Formula  Symmetry  Method  Result
HfFeIrAl  F-43m, No. 216  MACE-MPA-0 (machine-learned potential)  average volume per atom 14.8 Å³/atom
LaSc3O6  R3, No. 146  SG4  orientationally averaged electronic relative permittivity εr,∞ 4.919; long-wavelength index of refraction (isotropic average) 2.218; Δn (ne − no) -0.082